[PBE0] SrZnB2O5 (C2): computed band gap = 6.22 eV
[r2SCAN] AuBe2 (Fd-3m): density = 10.86 g/cm³, energy above competing phases = 9 meV/atom, cohesive energy = 3.79 eV/atom, states at Fermi level = 0.12 per eV per atom
[r²SCAN+U] Cu2CoSiO5 (C2/m): shear modulus = 47 GPa, Young's modulus = 125 GPa
[r2SCAN] LuYGa6 (P63/mmc): width of the hyperbolic range of photon energy = 0.00 eV, chroma C* = 2, lightness L* = 88.2, redness a* = -1, yellowness b* = 2, least plasma energy over polarisations = 4.85 eV
[r2SCAN] Cs3MnH5 (I4/mcm): density = 3.49 g/cm³, energy above competing phases = -28 meV/atom, cohesive energy = 2.14 eV/atom
[HSE06] ordered Mg0.5Cd0.25Zn0.25S (I-42m): computed least direct gap = 3.44 eV, density = 3.25 g/cm³, energy above competing phases = 16 meV/atom
[PBEsol] Sc2HfN3 (P-3m1): resistivity at 300 K of a square wire 8 nm wide, with spin-orbit coupling = 27.7 μΩ cm
[r2SCAN] TbFeB (P4/nmm) (remark: 4f moments left out; the magnetic order is undecided): net moment = 0.55 μB per atom
[r2SCAN] SrRu2 (Fd-3m): energy of formation = 0.34 eV per atom
[r2SCAN] FeCoP (Pnma): energy of formation = -0.43 eV per atom
[PBEsol+DMFT at 600 K with no U on the anions] FeV2O6 (C2/c): photon energy at which an insulator's absorption reaches 5 per μm by DMFT = 2.1 eV, absorption coefficient at 633 nm by DMFT = 3.6 per μm, reflectance at 633 nm by DMFT = 20 %, gap of the paramagnet in DMFT's optics = 1.0 eV, solar absorptance of an insulator's 200 nm film by DMFT = 50 %
[r2SCAN] (211)-oriented ZrMo7 surface (Im-3m): surface energy = 2.88 J/m²
[G0W0@HSE06 with spin-orbit coupling] CaZn2As2 (P-3m1): inversion energy by G0W0 (negative if inverted) = 1.58 eV, margin of the class by G0W0 = 1.58 eV
[Boltzmann equation in r²SCAN] Cs2Pd3S4 (Fmmm): share of the lattice thermal conductivity that is tunnelling between modes at 300 K by the Boltzmann equation in r2SCAN = 2.50 %, ratio of the lattice thermal conductivity in r2SCAN at 300 K in the best direction to that in the worst = 9.56, lattice thermal conductivity in r2SCAN at 300 K in the worst direction = 0.41 W/(m K), mean width of the phonons, as a share of their frequency, in r2SCAN at 300 K = 1.4 %, mean lattice thermal conductivity at 300 K by the Boltzmann equation in r2SCAN = 2.69 W/(m K)
[perturbation theory (r²SCAN)] ordered BeSn0.5Ge0.5As2 (I-4): electronic permittivity, as AMSET was given it = 11.4
[r²SCAN+rVV10] ordered HoTe0.2S0.8 (R-3m): density = 8.27 g/cm³, energy above competing phases = 30 meV/atom, states at Fermi level = 0.48 per eV per atom
[r²SCAN+rVV10] Sr5Sn2As6 (Pbam): mean linear thermal expansion at 300 K in the full quasi-harmonic approximation by r2SCAN = 14.2 10⁻⁶/K, share of the positive part of the expansion at 300 K that modes with a negative Grüneisen parameter cancel, by r2SCAN = 0.00 %
[r²SCAN+rVV10] (102)-oriented chalcopyrite CuInS2 surface (I-42d): surface energy = 0.71 J/m²
[Boltzmann equation in r²SCAN, with K's mass set to 204.4] KLaSe2 (R-3m), temperature: 300, mass of: K, mass: 204.4: mean lattice thermal conductivity at 300 K by the Boltzmann equation in r2SCAN, with one element's mass changed = 2.00 W/(m K), lattice thermal conductivity in its best direction at 300 K by the Boltzmann equation in r2SCAN, with one element's mass changed = 2.33 W/(m K), lattice thermal conductivity in its worst direction at 300 K by the Boltzmann equation in r2SCAN, with one element's mass changed = 1.36 W/(m K), ratio of the best direction's lattice thermal conductivity to the worst's at 300 K by the Boltzmann equation in r2SCAN, with one element's mass changed = 1.71, mean lattice thermal conductivity with one isotope of each element at 300 K by the Boltzmann equation in r2SCAN, with one element's mass changed = 2.03 W/(m K), mean width of the phonons, as a share of their frequency, at 300 K by the Boltzmann equation in r2SCAN, with one element's mass changed = 2.08 %
[r²SCAN+rVV10] BiSc2O2 (I4/mmm): density = 6.50 g/cm³, energy above competing phases = 14 meV/atom, cohesive energy = 6.16 eV/atom, states at Fermi level = 0.11 per eV per atom
[r2SCAN] Pa3Ni4Si4 (Immm): net moment = 0.00 μB per atom
[r²SCAN+rVV10] Sc5SbTe4 (I4/m): density = 5.64 g/cm³, energy above competing phases = 54 meV/atom, cohesive energy = 4.64 eV/atom, states at Fermi level = 0.68 per eV per atom
[HSE06] Zr3GeO8 (I-42m): computed band gap = 5.73 eV
[HSE06] Mg3Se2S (Cc): computed least direct gap = 3.85 eV
[phonons at Γ and the response to a field (r²SCAN+rVV10)] ordered MoTe0.5Se1.5 (Pbcm), temperature: 300, bands: hse06, carriers: electrons, doping: 19: static permittivity, as AMSET was given it = 14.1, polar phonon's effective energy = 31 meV
[PBEsol] ZrGe2 (Cmcm), (001) surface: work function = 4.18 eV
[self-consistent phonons (a learned potential corrected by PBEsol, on DFT's structure as the potential relaxed it when warm)] Sr3Sc2O6 (I4/mmm), temperature: 300: anharmonicity σ, without zero-point motion, at 300 K by SCPH in a potential corrected to PBEsol = 0.27
[HSEsol] SrZrP2 (R-3m): volume = 22.3 Å³ per atom
[r²SCAN+rVV10] Magnéli phase V5O9 (P-1): net moment = 0.50 μB per atom
[r2SCAN] (110)-oriented Ta3Al surface (Cmcm): surface energy = 2.39 J/m²
[r²SCAN+rVV10] Ge4TeSe3 (Pmn21): net moment = 0.00 μB per atom
[r2SCAN] Hf2N (Pnnm), no spin: density = 13.44 g/cm³, cohesive energy = 7.26 eV/atom, states at Fermi level = 0.377 per eV per atom